r²SCAN gives W$_2$FeIr$_9$ (#123) a volume of 14.3 Å³ per atom.

r²SCAN gives CaSc$_3$Al$_8$ (#156) a volume of 18.7 Å³ per atom.

r²SCAN predicts that BaMgRh$_2$ (#166) has a volume of 25.0 Å³ per atom.

r²SCAN gives V3Ir3Pt2 (Immm) a volume of 14.0 Å³ per atom.